DFT results

r2SCAN run on monoclinic O5SSn (110) surface in C2/c, terminated by O over OS finished: filled surface states above valence top = 0.59 eV, tensile surface stress averaged over directions = 0.7 N/m